Crystal & Symmetry & Case & Functional & Remark & Result \\
\hline
Sr$_2$GeAs$_2$ & P2$_1$/c & - & r2SCAN meta-GGA & - & heat of formation -1.04 eV/atom \\
Rb$_2$NaAs(10$\bar{1}$0) surface & P6$_3$/mmc & 9.3 Å film & r2SCAN meta-GGA & - & ionization energy 2.16 eV \\
La$_2$CuAl$_6$Si$_4$(10$\bar{1}$1) surface & R$\bar{3}$m & 7.2 Å film & HSEsol & - & calculated energy band gap 0.00 eV \\
MnFe2CoNi8 & P4/mmm & - & GAM & - & DOS within ~0.4 eV of E$_F$ 0.802 states/eV per atom; spin polarization near E$_F$ -62.14 %; maximum spin magnetic moment on a single atom 3.510 μB \\
enargite-type Cu$_3$SbS$_4$ & - & hafnium-for-antimony substitution (Hf$_\text{Sb}$), 1 in 4 & r2SCAN meta-GGA & - & DOS within ~0.4 eV of E$_F$ 0.347 states/eV per atom \\
Co3Ni & Pmmn & (100) surface, 6.0 Å film & HSE06 hybrid DFT & doubtful: it includes the strain energy of another functional's geometry & surface formation energy 1.61 J/m^2 \\
Hf$_2$Ti$_6$C$_5$ & Cm & neutral hafnium vacancy defect (Vac$_\text{Hf}$) (3-fold site), 26-atom cell & r2SCAN meta-GGA & - & mean radial shift ⟨Δr⟩ of the defect's first neighbours (negative if inward) 0.058 Å; maximum host-atom displacement Δr$_{max}$ 0.099 Å \\
Hf$_2$TiN(010) surface & Immm & 10.2 Å film & TASK & - & work function φ 2.82 eV \\
Hf$_4$Ti$_2$Al$_3$C$_3$ & C2/c & neutral carbon vacancy defect (Vac$_\text{C}$) (site 1 of 2), 24-atom cell, from the pure elements & r2SCAN meta-GGA & - & formation energy 3.46 eV \\
Ge$_4$Se$_3$Te & P2$_1$/m & 2D sheet, 1 layer & HSE06 hybrid DFT & - & EA 3.14 eV \\
Cu$_4$Al & - & (110)-oriented film, about 12 Å thick ({210} on the underlying cubic axes), with Ir for the outermost Cu & HISS & - & work function φ 4.67 eV \\
4Hb-TaS$_2$ & P6$_3$/mmc & iodine-for-sulfur substitution (I$_\text{S}$) (site 1 of 2), 1 in 24 & DFT-LDA & - & DOS within ~0.4 eV of E$_F$ 0.551 states/eV per atom \\
NaLiSn$_2$Br$_6$ & R3 & neutral bromine vacancy defect (Vac$_\text{Br}$) (site 2 of 2), 30-atom cell & GGA-PBEsol & - & mean radial shift ⟨Δr⟩ of the defect's first neighbours (negative if inward) -0.194 Å; maximum host-atom displacement Δr$_{max}$ 0.830 Å \\
rhombohedral Sb & R-3m & Fe substituting for Sb, 1 in 32 & r2SCAN meta-GGA & - & a 4.263 Å; unit cell dimension c 11.64 Å; doped-site bond distance d$_{avg}$, averaged over the 6 nearest neighbours 2.720 Å; change in average atomic volume -3.321 % \\
Ga7N4P3 & R3m & Si substituting for P (site 2 of 3), 16.7% Si & r2SCAN meta-GGA & - & a 3.446 Å; unit cell dimension c 60.70 Å; doped-site bond distance d$_{avg}$, averaged over the 4 nearest neighbours 2.361 Å; change in average atomic volume -0.111 % \\
ZrMo$_2$O$_8$ & P$\bar{3}$m1 & arsenic-for-molybdenum substitution (As$_\text{Mo}$), 16.7% As & r²SCAN+D3(BJ) & - & total magnetic moment per cell 1 μB; maximum spin magnetic moment on a single atom 0.530 μB \\
WPtCu(100) surface & P4/nmm & 4.1 Å film & HSE06 hybrid DFT & doubtful: it includes the strain energy of another functional's geometry & surface formation energy 2.46 J/m^2 \\
CaSn2Se3 & C2/m & - & r²SCAN+rVV10 & - & orientationally averaged effective hole mass (harmonic average) 0.133 m₀ \\
Sr$_4$FeCo$_3$N$_8$ & Cm & - & DFT-LDA & doubtful: it includes the strain energy of another functional's geometry & enthalpy of mixing ΔH$_{mix}$ from the Cmce end members SrFeN$_2$ and SrCoN$_2$ -8.483 meV/atom \\
MgLaCuGa & F-43m & Cd substituting for Mg, 1 in 8 & GGA-PBEsol & - & DOS within ~0.4 eV of E$_F$ 0.435 states/eV per atom \\
Ag$_2$SnSe$_3$ & Fdd2 & neutral silver vacancy defect (Vac$_\text{Ag}$) (site 3 of 3), 24-atom cell, from the pure elements & GGA-PBEsol & - & formation energy 0.54 eV \\
Ga2Al2NP3 & Pm & O substituting for N (next to 2 Al and 2 Ga), 1 in 4 & GGA-PBEsol & - & ΔE$_{sub}$ -1.70 eV \\
NbMoRuC & P-6m2 & (11-20) surface, 7.5 Å film & r²SCAN+D3(BJ)-ATM & - & work function φ 3.96 eV \\
Hf$_3$ZrPd$_4$Ge$_4$ & Pm & - & GGA-PBEsol & - & Hill shear modulus 85.26 GPa; modulus of elasticity (Hill average) 219.3 GPa; Γ-point frequency of the computational cell's topmost phonon branch 254.4 1/cm; enthalpy of mixing ΔH$_{mix}$ from the Pnma end members ZrPdGe and HfPdGe -0.280 meV/atom; Poisson's ratio (Voigt–Reuss–Hill average) 0.286; polycrystalline P-wave velocity 5.031 km/s \\